Calculated properties

C3V2W (#71), (150) slab by r²SCAN -> γ_surf 1.5 J/m2
In3Se4 (#166) by r²SCAN+rVV10 -> B_0 41 GPa
Nb2O7Sn2 (#1) by r²SCAN+rVV10 -> ΔH_f -2.4 eV atom⁻¹
O8TeZr3 (#2) by r²SCAN -> volume 12 A^3/atom
Hf3O12Sc4 (#2) by r²SCAN -> ΔH_f -3.8 eV atom⁻¹
CdO6Sn2Zn (#26) by r²SCAN -> ΔH_f -1.7 eV atom⁻¹
InRu2Th2 (#127) by GGA-PBEsol -> volume 22 A^3/atom
Ba11BiCu6O36W6 (#1) by r²SCAN+U -> modulus of rigidity 54 GPa, Young's modulus of elasticity 139 GPa
AgIr11Sn10Te2 (#164) by r²SCAN -> net magnetization 0.0 μ_B/atom
AsIn7P6 (#146) by r²SCAN+rVV10 -> net magnetization 0.0 μ_B/atom
PbSe2Sn (#8) by vdW-DF3-opt2 -> crystallographic density D_x 7.24 g cm⁻³, energy relative to the most stable decomposition products 22 meV/atom
Ga5Al3GeO14 (P1) by GGA-PBEsol -> crystallographic density D_x 5.59 g cm⁻³, energy relative to the most stable decomposition products 25 meV/atom
Ge3Nb4 (#220) by GGA-PBEsol -> crystallographic density D_x 8.35 g cm⁻³, energy relative to the most stable decomposition products 103 meV/atom, total density of states (TDOS) at E_F 0.86 per eV per atom
AlZn2 (#164) by r²SCAN -> volume 15 A^3/atom
Cs3SnTe3 (#15) by HSEsol -> ΔH_f -1.0 eV atom⁻¹
AsSc (#194) by GGA-PBEsol -> ΔH_f -1.4 eV atom⁻¹ [experiment: AsSc (Fm-3m): formation enthalpy -268 kJ/mol, or -1.39 eV/atom (298 K)]
LuPbRh2 (#225), (331) slab by GGA-PBEsol -> γ_surf 1.3 J/m2
LiCuAl2Se4 (I-4) by r²SCAN -> optical dielectric constant calculated with r2SCAN 5.72
BH10Li4N3 (#199), (110) slab by r²SCAN -> γ_surf 0.3 J/m2
Se3Tb2 (#70) by r²SCAN+rVV10 -> ΔH_f -2.2 eV atom⁻¹
wurtzite AlSb by HSE06 with spin-orbit coupling -> calculated band gap E_g 1.4 eV [experiment: AlSb (zincblende, F-43m): band gap 1.63 eV]
AgCd2InS4 (#31) by r²SCAN+rVV10 -> volume 25 A^3/atom
Ni18Pd3Ta7 (#59), (001) slab, no spin by r²SCAN -> vacuum work function 4.7 eV
AgO5Ti2 (#63), (131) slab by r²SCAN -> γ_surf 0.7 J/m2
As2Sc5 (#63) by r²SCAN -> E_surf for the lowest-energy termination of the most easily formed face 0.95 J/m2
CMgNi3 (#221) by r²SCAN -> crystallographic density D_x 6.51 g cm⁻³, energy relative to the most stable decomposition products 53 meV/atom, atomization energy per atom 4.77 eV atom⁻¹, total density of states (TDOS) at E_F 0.96 per eV per atom
As7BiMg16N24 (#6) by r²SCANh -> calculated band gap E_g 3.2 eV
CsS4ScZn2 (#164) by r²SCAN+rVV10 -> crystallographic density D_x 4.04 g cm⁻³, energy relative to the most stable decomposition products 63 meV/atom, atomization energy per atom 4.03 eV atom⁻¹
CuGa2Li4S8Sb (#7) by r²SCAN+rVV10 -> net magnetization 0.0 μ_B/atom
ZnHfSiO4F2 (Pna21) by r²SCAN -> crystallographic density D_x 5.83 g cm⁻³, energy relative to the most stable decomposition products 51 meV/atom, atomization energy per atom 5.96 eV atom⁻¹
Ag5AlS4 (#82) by r²SCAN -> volume 20 A^3/atom
Mg3S2Se (#63) by r²SCAN+rVV10 -> modulus of rigidity 46 GPa, Young's modulus of elasticity 114 GPa